Calculated properties

GGA-PBEsol predicts that LaNiPtGa intermetallic (R3m, No. 160) has a softest optical mode frequency at q = 0 (negative if unstable) of 84.80 cm-1.
AM05 gives HfTiSnO6 (P312) a highest Γ-point phonon frequency of the simulation cell of 708.6 cm-1.
PBEsol+DMFT gives TaVCu₆Zn₄ intermetallic (I4/mmm, No. 139) a maximum long-time d-shell magnetic moment in the paramagnetic phase of 0.560 μB, a max. instantaneous d moment of 1.982 μB and a quasiparticle mass renormalization of 1.192.
HSE06+BSE gives BeO2 (Pa-3) (+1% biaxial strain in the (001) plane) a binding energy Eb of the lowest-energy direct exciton of 1.905 eV and a BSE refractive index at 589 nm of 1.907.